Calculations on Ga2GeTe [I-42d] with r²SCAN yield a C33 of 85.96 GPa, a C44 of 41.17 GPa, a Poisson's ratio (Voigt–Reuss–Hill average) of 0.240, a polycrystalline longitudinal sound velocity of 4.274 km/s, a shear sound speed (polycrystalline) of 2.499 km/s and a θD from the mean sound velocity of 276.6 K.
Calculations on Ni2AuCuSn4 [#164] with PBEsol yield a C33 of 183.0 GPa, a C44 of 65.20 GPa, a Poisson's ratio (Voigt–Reuss–Hill average) of 0.325, a polycrystalline longitudinal sound velocity of 4.217 km/s, a shear sound speed (polycrystalline) of 2.148 km/s and a θD from the mean sound velocity of 271.9 K.
Calculations on CsScCdCl6 [#149] with PBEsol yield a C33 of 16.96 GPa, a C44 of 6.07 GPa, a Poisson's ratio (Voigt–Reuss–Hill average) of 0.338, a polycrystalline longitudinal sound velocity of 2.912 km/s, a shear sound speed (polycrystalline) of 1.442 km/s and a θD from the mean sound velocity of 150.9 K.
With PBEsol, we obtain for La3Rh2In3 [#189] a C33 of 93.92 GPa, a C44 of 36.62 GPa, a Poisson's ratio (Voigt–Reuss–Hill average) of 0.341, a polycrystalline longitudinal sound velocity of 3.693 km/s, a shear sound speed (polycrystalline) of 1.816 km/s and a θD from the mean sound velocity of 208.5 K.